{"formula": "Zn/Hf co-substituted wurtzite AlN with cation-site fractions of 16.7% Zn and 16.7% Hf", "case": "film orientation (0001), -2% biaxial strain, Al₃₂Zn₈Hf₈N₄₈ simulation cell, one quasi-random structure", "xc": "r2SCAN meta-GGA", "remark": "not checked against measurements", "a-axis length [Å]": 3.154, "cell length c [Å]": 5.154}
{"formula": "OH-terminated amorphous SiO₂ (4.1 OH nm⁻²)", "case": "etch step (*O)2Si(OH)2 + HF(g) → (*O)SiF(OH)2 + *OH (HF breaking the Si-O back bond; once the site has reacted with 1 H2O), four-coordinate Si site, Si-O = 1.61/1.63/1.63/1.63 Å in the initial state, 1.63 Å bond dissociates, 1.45 nm² periodic cell", "xc": "r2SCAN+rVV10", "remark": "one patch of a glass that a learned potential made; one site of one small amorphous model; the surface is metastable, as it has a lower form", "pre-reaction highest occupied energy level of the slab with respect to vacuum [eV]": -8.05, "LUMO level of the slab before the etch step (E_vac = 0) [eV]": -1.75, "shift in the cell's outward dipole moment in the adsorbed-product state, referenced to the surface before the step [e Å]": 0.08}
{"formula": "fivefold site of ScF₃(100)", "case": "reaction Sc(OCH3)2* + F* + Si(CH3)3(OCH3)(g) → Sc(OCH3)3* + SiF(CH3)3(g) at a top Sc atom (originally bonded to 5 F), 1.62 nm² surface cell", "xc": "RPBE//r2SCAN+rVV10", "remark": "not checked against measurements; a state may be metastable", "ligand uptake energy (negative = exothermic) [eV]": 0.76}
{"formula": "clean Ni(100) surface", "case": "0.96 nm² surface cell", "xc": "r2SCAN+rVV10", "work function [eV]": 5.05}
{"formula": "hexagonal La2O3", "sg": "P-3m1", "case": "interstitial O, in its lowest form at each charge", "xc": "HSE06 hybrid DFT", "remark": "not checked against measurements", "lowest principal value of the defect elastic dipole, q = -2, Fermi energy at the valence-band maximum (expansion positive) [eV]": 5.3, "intermediate principal value of the elastic dipole tensor (positive = expansive) for charge state -2, Fermi level at the VBM [eV]": 12.1, "elastic dipole tensor, max. principal value (q = -2, EF at VBM, > 0 for expansion) [eV]": 12.1}
{"formula": "Pca21-phase ZrO₂ with Ta on 12.5% and vacancies on 3.12% of the cation sites, the vacancies compensating the dopant charge", "case": "stress-free cell, one SQS of composition Zr₂₇Ta₄O₆₄, uniform +P to -P reversal, polar ↔ spacer layers", "xc": "r2SCAN meta-GGA", "remark": "the same calculation in r2SCAN+rVV10 missed its lab check; real films switch at far lower fields", "intrinsic coercive field for forward switching, from the steepest slope of the energy path [MV/cm]": 6.8, "intrinsic coercive field from max. dE/dP along the path, backward switching [MV/cm]": 5.6}
{"formula": "reaction Ru(tmm)(CO)3* → Ru(CO)3* + tmm* on Ru(0001) precovered with 7.5 NH per nm²", "case": "1.59 nm² cell, tmm: trimethylenemethane", "xc": "harmonic transition-state theory on RPBE//rev-vdW-DF2", "remark": "the barrier may be too high, as the path starts above the reactants' lowest state; DFT didn't follow the whole path; may be too fast, as any rise to the separated fragments isn't counted", "log10 of the reactive sticking coefficient at 300 °C, neglecting site blocking by the layer": -22.2}
{"formula": "MoCp adsorbed on Mo/N-terminated β-Mo2N(001)", "xc": "rev-vdW-DF2", "remark": "this method missed its lab check", "formation energy referenced to solid Mo and gas-phase CH₄ and H₂ [eV]": 5.12}
{"formula": "clean Si(001)-(2×1) surface", "case": "band of the As-H stretch of AsH2 bonded to Ge (the lower in wavenumber of 2 such; one mode per cell) at the reacting site after the step AsH3(g) → AsH2* + H* (at neighbouring atoms of two dimers in one row (bare Ge and bare Ge)), cell area 2.4 nm²", "xc": "r2SCAN+rVV10", "remark": "not checked against measurements; this method's intensities are noisy on Si and Ge, and weak ones by twofold or more; the product may have lower forms", "infrared intensity I⊥ (per cell, field perpendicular to the surface plane) [km/mol]": 1.6}
{"formula": "wurtzite GaN with Ca on 8.33% of the cation sites and Ti on 8.33% of the cation sites", "case": "stress-free, one quasi-random Ga40Ca4Ti4N48 cell, single domain", "xc": "GGA-PBEsol", "remark": "not checked against measurements", "elastic constant C11 [GPa]": 288, "elastic constant C12 [GPa]": 127, "elastic constant C13 [GPa]": 102, "elastic constant C33 [GPa]": 288, "elastic constant C44 [GPa]": 76}
{"formula": "amorphous In-Zn-O with In:Zn = 1:1", "case": "In atom (bonded to 6 O; to 5 O without the defect; 2.89 Å from the defect) at interstitial H (charge +1; as a hydroxyl; nearest metals In at 2.6 Å, Zn at 2.6 Å, In at 2.7 Å, In at 2.9 Å and In at 3.0 Å)", "xc": "HSE06 on r2SCAN geometries", "remark": "such values missed their lab check, which had only other elements; a learned potential made the glass; includes a lasting rearrangement of the glass", "indium-115 quadrupolar coupling C_Q [MHz]": -157}
{"formula": "isolated slab of 6 cation layers cleaved from bulk rutile TiO₂ (P42/mnm) along the (101) plane", "case": "under -2% biaxial strain, clean surfaces", "xc": "r2SCAN+rVV10", "remark": "not checked against measurements", "mean Bader charge of the cations in cation layer 1, counted inward from the surface and averaged over the two faces [e]": 2.30, "mean Bader charge of the cations in cation layer 2, counted inward from the surface and averaged over the two faces [e]": 2.35, "mean Bader charge of the cations in cation layer 3, counted inward from the surface and averaged over the two faces [e]": 2.36}
{"formula": "wurtzite AlN", "sg": "P63mc", "case": "interstitial Au, in the growth that favours it most, with chemical potentials relative to the elements of 0 eV for Au", "xc": "r2SCAN with HSE06 band edges", "remark": "a lower state may be missing; an unsure finite-size correction; not checked against measurements", "charge-state +2 formation energy (EF at the VB maximum) [eV]": 5.16}
{"formula": "β-silicon nitride", "case": "interstitial H atom neighboring Si-site P, net magnetization 1 μB (q = +1), 0 μB (q = 0)", "xc": "HISS", "remark": "it has rearranged away from the named sites; one charge is never the lowest (negative U); such values missed their lab check", "ΔE_rel at q = +1, initial geometry q = 0 [eV]": 1.25, "Huang-Rhys parameter for charge state +1, from the relaxed geometry of charge state 0": 19, "effective vibrational quantum ħΩ at charge +1 along the generalized coordinate Q between charge states +1 and 0 [meV]": 59, "ΔE_rel at q = 0, initial geometry q = +1 [eV]": 1.52, "Huang-Rhys parameter for charge state 0, from the relaxed geometry of charge state +1": 22, "effective vibrational quantum ħΩ at charge 0 along the generalized coordinate Q between charge states +1 and 0 [meV]": 65}
{"formula": "a-InGaZnO (In:Ga:Zn = 3:1:2)", "case": "Zn atom (bonded to 5 O; to 3 O without the defect; 3.79 Å from the defect) at interstitial H (charge +1; as a hydroxyl; nearest metals Zn at 2.4 Å, In at 2.7 Å, In at 2.7 Å, In at 2.7 Å and Ga at 3.4 Å)", "xc": "r2SCAN meta-GGA", "remark": "such values missed their lab check; a learned potential made the glass", "⁶⁷Zn quadrupole coupling constant (C_Q) [MHz]": -38.4, "EFG asymmetry parameter η": 0.74}
{"formula": "HfO₂ (polar orthorhombic Pca2₁) doped with Mg on 3.12% of the cation sublattice and charge-balanced by vacancies on 1.56% of O sites", "case": "(111)-oriented film at +1% epitaxial strain, biaxial, one Hf₃₁MgO₆₃ special quasirandom structure, uniform switching through the Pbcm phase, oxygen ions passing through the cation planes", "xc": "r2SCAN+rVV10", "volume per cation at the transition state [Å3]": 32.96, "computed band gap (at the transition state) [eV]": 4.01}